First-principles data

HSE run on vanadium on W's site in free-standing monolayer WS2 (2H) under 4% biaxial tension (remark: such sites, shapes and spins missed their lab check) finished: distance from the V atom to its nearest neighbour, S (charge -1) = 2.38 Å, Bader charge of the V atom (charge -1) = 1.48 e
LAK on r²SCAN geometries run on InGaZnO4 quenched into the amorphous state at 270 K ps⁻¹, O atom (bonded to 1 In, 2 Ga and 1 Zn; 3.69 Å from the defect) at interstitial H (charge -1; as H on metal; nearest metals Ga at 1.6 Å, Ga at 2.0 Å, In at 2.6 Å, Zn at 3.5 Å and Zn at 3.5 Å) (remark: such values missed their lab check; a learned potential made the glass; usually not the lowest form at this charge) finished: quadrupole coupling C_Q of ¹⁷O = -2.84 MHz